Simulation summary

With r²SCAN, we obtain for the point defect Ni_i in monoclinic hafnia (net spin 1 μB at charge -1 and 0 μB at charge -2) (remark: one charge is never the lowest (negative U); the host also self-traps holes; such energies were too low in their lab check) a vertical emission energy if radiative (hole capture at charge -2) of 2.50 eV.